## Mo-site Cr paired with a neighbouring Te vacancy in free-standing ML 2H-MoTe2
r2SCAN+rVV10 results
remark: not checked against measurements
formation energy when neutral (from bcc Cr, bcc Mo and solid Te): 2.68 eV

## free-standing 1T-PtSe2 monolayer with Ru at the Pt site
rev-vdW-DF2 results
remark: a lower bound, as the guest's own compounds aren't counted; not checked against measurements
neutral-state formation energy at Pt-rich chemical potentials, with hexagonal close-packed ruthenium as the Ru source: 1.38 eV
neutral-state formation energy at Se-rich chemical potentials, with hexagonal close-packed ruthenium as the Ru source: 0.50 eV

## Zr on W's site beside a vacancy of S in free-standing monolayer 2H-WS2
hybrid DFT (HSE06) results
remark: not checked against measurements
formation energy when neutral (from hcp Zr, bcc W and α-S): 2.40 eV

## F replacing one S atom in an isolated Janus WSSe monolayer of 2H type
rev-vdW-DF2 results
remark: not checked against measurements
formation energy for q = 0, chemical potentials from F2 gas and α-S: 0.08 eV

## an adatom of I on free-standing monolayer 2H-WSe2
rev-vdW-DF2 results
remark: not checked against measurements
formation energy in the neutral charge state (μ_I from bulk I): 0.79 eV

## Sc adatom defect in free-standing monolayer h-BN
hybrid DFT (HSE06) results
remark: not checked against measurements
formation energy of the neutral defect relative to hcp Sc: 3.51 eV

## Ga on Ge's site in free-standing monolayer GeS (puckered)
r2SCAN+rVV10 results
remark: not checked against measurements
formation energy when neutral (from solid Ga and diamond-structure Ge): 0.08 eV

## Se vacancy (V_Se) in an unsupported 2H-MoSe2 monolayer
hybrid DFT (HSE06) results
remark: not checked against measurements
formation energy in the neutral charge state (μ_Se from bulk Se): 2.86 eV
ΔEf, neutral charge state, Mo-rich conditions: 1.71 eV
ΔEf, neutral charge state, Se-rich conditions: 2.86 eV

## H atom at an interstitial site inside a suspended 1T-ZrS2 monolayer
hybrid DFT (HSE06) results
remark: depends on the cell's size; the same atoms are lower as another defect; not checked against measurements
E_f(q = 0), H2 gas reference: 1.81 eV

## free-standing 1T-HfS2 monolayer with W at the Hf site
rev-vdW-DF2 results
remark: a lower bound, as the guest's own compounds aren't counted; not checked against measurements
E_form of the neutral defect, Hf-rich, W reference: bcc bulk: 4.23 eV
E_form of the neutral defect, S-rich, W reference: bcc bulk: -0.49 eV

## Cl_Te in free-standing monolayer 2H-WTe2
hybrid DFT (HSE06) results
remark: depends on the cell's size; not checked against measurements
formation energy of the neutral defect relative to gas-phase Cl2 and solid Te: 0.70 eV

## free-standing 1T-SnS2 monolayer with Zn at the Sn site
r2SCAN+rVV10 results
remark: not checked against measurements
formation energy when neutral (from hcp Zn and α-Sn): 1.68 eV

## free-standing 2H-MoS2 monolayer with N replacing one S atom and a neighbouring S atom missing from the same plane
rev-vdW-DF2 results
remark: a lower bound, as the guest's own compounds aren't counted; not checked against measurements
neutral defect formation energy (Mo-rich, N from N2 gas): 1.89 eV
neutral defect formation energy (S-rich, N from N2 gas): 4.57 eV

## Al adatom on free-standing phosphorene
rev-vdW-DF2 results
remark: not checked against measurements
uncharged-defect formation energy (μ_Al from bulk fcc Al): 1.35 eV

## free-standing 1T-SnSe2 monolayer with F at the Se site
hybrid DFT (HSE06) results
remark: depends on the cell's size; not checked against measurements
formation energy of the neutral defect relative to gas-phase F2 and solid Se: -2.17 eV

## Re_Mo defect in a free-standing MoSi2N4 monolayer
hybrid DFT (HSE06) results
remark: depends on the cell's size; a hybrid suits the metal reservoir poorly; not checked against measurements
uncharged-defect formation energy (μ_Re from hcp Re, μ_Mo from bcc Mo): 2.16 eV